Calculated properties

trigonal Dy2O2Se [P-3m1, no. 164] by DD-r2SCANH (remark: 4f levels left out) → calculated energy band gap 3.72 eV
tetragonal MgAl2SnSb4 [I-4, no. 82] by DFT-HSE06 → calculated energy band gap 0.87 eV
trigonal Cs2Ag3 [P-3m1, no. 164] by DFT-PBEsol → calculated energy band gap 0.00 eV
cubic ordered In0.875Ga0.125P [F-43m, no. 216] by DFT-HSE06 → calculated energy band gap 1.41 eV
hexagonal PbAs [P63/mmc, no. 194] by DFT (LDA) → calculated energy band gap 0.00 eV
hexagonal YAlO3 [P63cm, no. 185] by DFT-HSE06 → calculated energy band gap 5.69 eV
tetragonal MgNi4Cd2Sn [P4/mmm, no. 123] by DFT-PBEsol → calculated energy band gap 0.00 eV
monoclinic Mg2Si5O12 [P2/c, no. 13] by DFT-HSE06 → calculated energy band gap 6.96 eV
LiAgTe6 [P1] by DFT-HSE06 → calculated energy band gap 0.33 eV
orthorhombic Y2Ti3O9 [P212121, no. 19] by DD-r2SCANH with spin-orbit coupling → calculated energy band gap 4.88 eV
orthorhombic CsZnAuTe2 [Cmme, no. 67] by DFT-HSE06 → calculated energy band gap 2.19 eV
orthorhombic HfO2 [Pnma, no. 62] by r2SCAN0 → calculated energy band gap 7.46 eV; vs measured: HfO2 (amorphous): band gap 5.7 eV (electron energy loss spectroscopy)